Simulation summary

Crystal, Symmetry, System, Theory, Remark, Result
ReMo₃S₃Se₂Te₃, Cm, -, r2SCAN+D3(BJ)-ATM, -, density of states within about 0.4 eV of the Fermi energy 0.216 states/eV per atom
ordered Hf₀.₅Zr₀.₅H₂, Imma, "substitutional Ti on the Zr site (site 2 of 2), 1 in 4", DFT (PBEsol), -, density of states within about 0.4 eV of the Fermi energy 0.261 states/eV per atom
NbW₃Te₆S₂, -, two-dimensional crystal, DFT (PBEsol), -, density of states within about 0.4 eV of the Fermi energy 0.513 states/eV per atom; ΔE_mix vs. isostructural 2D W₂Te₃S and 2D Nb₂Te₃S 11.69 meV/atom
HfMo₂, Fd-3m, -, WC, -, density of states within about 0.4 eV of the Fermi energy 0.588 states/eV per atom
La₂Pt₃AuSi₄, C2, -, DFT (PBEsol), -, density of states within about 0.4 eV of the Fermi energy 0.412 states/eV per atom
Au5Sn, R32, "neutral Au vacancy (next to 9 Au and 3 Sn), 24-atom cell", DFT (r2SCAN), -, density of states within about 0.4 eV of the Fermi energy 0.279 states/eV per atom
MnNbBr₆, P-31m, -, r2SCAN+rVV10, doubtful, density of states within about 0.4 eV of the Fermi energy 0.165 states/eV per atom; spin polarisation near the Fermi level -90.98 %
Nb₆SiC₂N₃, Amm2, -, optB88-vdW, -, density of states within about 0.4 eV of the Fermi energy 0.522 states/eV per atom